{"formula": "CuO2Sn", "sg": "P4mm", "case": "sheet, layer count 3", "xc": "PBE+D3(BJ)", "average distance from each atom to its closest neighbor [Å]": 2.028, "thickness excluding van der Waals radii [Å]": 10.03, "average spacing between adjacent layers [Å]": 4.240}
{"formula": "B2 AuMg", "sg": "Pm-3m", "case": "(110) surface, 13.8 Å film", "xc": "DFT-PBEsol", "average distance from each atom to its closest neighbor [Å]": 2.794, "separation of the film's two opposite outermost atomic planes [Å]": 11.63, "minimum atomic pair distance r_min [Å]": 2.749}
{"formula": "FePtNi2", "sg": "Pmmm", "case": "(110) surface, 6.4 Å film", "xc": "DFT-PBE", "average distance from each atom to its closest neighbor [Å]": 2.520, "separation of the film's two opposite outermost atomic planes [Å]": 4.308, "minimum atomic pair distance r_min [Å]": 2.482}
{"formula": "Ga3AlAs4", "sg": "P3m1", "case": "(11-20) surface, 4.1 Å film", "xc": "DFT-PBE", "average distance from each atom to its closest neighbor [Å]": 2.433, "separation of the film's two opposite outermost atomic planes [Å]": 2.506, "minimum atomic pair distance r_min [Å]": 2.426}